4H-silicon carbide, V_C-Sc_Si associate, 4H polytype, charge 0, spin 1/2, on the hexagonal site of C and the quasi-cubic site of Si, about Cs symmetry, nucleus: Si with 3 C at 1.85 to 1.90 Å, 3.23 Å from the atom with the most spin, mean of 2 alike
functional: r2SCAN on HSE06 geometries
net spin on the atom (in its Voronoi cell): 0.078 electrons

monoclinic hafnia, Liᵢ-La_Hf associate, charge +1, spin 1/2, about C1 symmetry, nucleus: Hf with 7 O at 2.03 to 2.73 Å and 1 Li at 2.58 Å, 2.73 Å from the atom with the most spin
functional: HSE
net spin on the atom (in its Voronoi cell): -0.012 electrons
net p spin on the atom (in its PAW sphere): -0.001 electrons
net d spin on the atom (in its PAW sphere): -0.011 electrons

monoclinic ZrO2 [P21/c], Cl on O's site next to interstitial O, charge -2, spin 1/2, on the O site with 3 Zr at a mean 2.09 Å, about C1 symmetry, nucleus: Zr with 7 O at 2.05 to 2.21 Å, 3.38 Å from the atom with the most spin
functional: PBEsol on HSE06 geometries
net spin on the atom (in its Voronoi cell): 0.028 electrons

Si (silicon), point defect W_Si, charge -1, spin 1/2, about D2d symmetry, nucleus: Si with 4 Si at 2.36 Å, 6.66 Å from the atom with the most spin, mean of 8 alike
functional: DD-PBE0 on HSE06 geometries
net spin on the atom (in its Voronoi cell): 0.000 electrons